Calculated properties

| crystal | space group | functional | result | measured |
|---|---|---|---|---|
| Na3Sn4S8 | C2/m | r2SCAN+rVV10 | density ρ 3.98 g/cc; energy relative to competing phases 59 meV atom⁻¹; energy of cohesion 3.57 eV/atom; total DOS at the Fermi energy 0.17 per eV per atom | - |
| Pr6Zn5 | I4/mmm | r²SCAN | density ρ 6.69 g/cc; energy relative to competing phases 1 meV atom⁻¹; total DOS at the Fermi energy 0.90 per eV per atom | - |
| CaMnZr2O6 | R3 | r2SCAN+U | density ρ 4.78 g/cc; energy relative to competing phases 32 meV atom⁻¹ | - |
| Ta3SiN | Cmcm | r²SCAN | density ρ 14.00 g/cc; energy relative to competing phases 84 meV atom⁻¹; energy of cohesion 7.51 eV/atom; total DOS at the Fermi energy 0.33 per eV per atom | - |
| BaScO3 | Pm-3m | r²SCAN | density ρ 5.24 g/cc; energy relative to competing phases 98 meV atom⁻¹; energy of cohesion 5.95 eV/atom; total DOS at the Fermi energy 0.68 per eV per atom | - |
| CaV2O6 (calcium metavanadate) | C2/m | r²SCAN | density ρ 3.10 g/cc; energy relative to competing phases -15 meV atom⁻¹; energy of cohesion 5.97 eV/atom | - |
| Na3Mg2SbS6 | C2/m | r²SCAN | density ρ 2.97 g/cc; energy relative to competing phases -12 meV atom⁻¹; energy of cohesion 3.44 eV/atom | - |
| LuInO3 | P63cm | r2SCAN+rVV10 | density ρ 8.36 g/cc; energy relative to competing phases 33 meV atom⁻¹; energy of cohesion 6.04 eV/atom | density 8.3 g/cm³ |
| Mn5V4O12 | C2/c | r2SCAN+U | density ρ 4.76 g/cc; energy relative to competing phases 10 meV atom⁻¹ | - |
| KGaTe | Cmcm | r2SCAN+rVV10 | density ρ 4.11 g/cc; energy of cohesion 2.90 eV/atom; total DOS at the Fermi energy 0.045 per eV per atom | - |
| NbTe4 | P4/mcc | r²SCAN | density ρ 6.63 g/cc; energy relative to competing phases 19 meV atom⁻¹; energy of cohesion 3.46 eV/atom; total DOS at the Fermi energy 0.29 per eV per atom | - |
| Bi7GaGe8Te20 | P3m1 | r2SCAN+D4 | density ρ 6.84 g/cc; energy relative to competing phases 60 meV atom⁻¹ | - |
| BiNi2Te2 | P6_3/mmc | r2SCAN+rVV10 | density ρ 8.87 g/cc; energy relative to competing phases 10 meV atom⁻¹; energy of cohesion 3.65 eV/atom; total DOS at the Fermi energy 0.54 per eV per atom | - |
| Sc5Sb4S | I4/mmm | r²SCAN | density ρ 5.15 g/cc; energy relative to competing phases 52 meV atom⁻¹; energy of cohesion 4.60 eV/atom; total DOS at the Fermi energy 0.26 per eV per atom | - |
| Fe3P | I-4 | r²SCAN | density ρ 7.25 g/cc; energy relative to competing phases -25 meV atom⁻¹; energy of cohesion 4.61 eV/atom; total DOS at the Fermi energy 0.49 per eV per atom | density 7.132 g/cm³ (X-ray) |
| GdCo2Si2 | I4/mmm | r²SCAN | density ρ 7.53 g/cc; energy relative to competing phases -92 meV atom⁻¹; energy of cohesion 5.29 eV/atom; total DOS at the Fermi energy 0.40 per eV per atom | - |
| MoSe11F72 | P-3 | optB86b-vdW | density ρ 3.29 g/cc; energy relative to competing phases 1 meV atom⁻¹ | - |
| CaRh6Sb4 | P-6m2 | r2SCAN+rVV10 | density ρ 9.61 g/cc; energy relative to competing phases -19 meV atom⁻¹; energy of cohesion 4.97 eV/atom; total DOS at the Fermi energy 0.49 per eV per atom | - |
| η-carbide-type Zr4Pt2O | - | r²SCAN | density ρ 10.41 g/cc; energy relative to competing phases 12 meV atom⁻¹; energy of cohesion 6.82 eV/atom; total DOS at the Fermi energy 0.81 per eV per atom | - |
| CdInAlO4 | Imma | r²SCAN | density ρ 6.25 g/cc; energy relative to competing phases 48 meV atom⁻¹; energy of cohesion 4.79 eV/atom | - |
| LiZr3Te6 | P-3m1 | r²SCAN | density ρ 5.89 g/cc; energy relative to competing phases 14 meV atom⁻¹; energy of cohesion 4.32 eV/atom; total DOS at the Fermi energy 0.34 per eV per atom | - |
| Pr15YI16O80 | C2 | r²SCAN | density ρ 5.51 g/cc; energy relative to competing phases 59 meV atom⁻¹ | - |
| Bi7Ga16ReS32 | I4 | r²SCAN | density ρ 4.58 g/cc; energy relative to competing phases 46 meV atom⁻¹; energy of cohesion 3.59 eV/atom | - |
| MgSb4Te7 | P-3m1 | r²SCAN | density ρ 5.89 g/cc; energy relative to competing phases 10 meV atom⁻¹; energy of cohesion 2.59 eV/atom | - |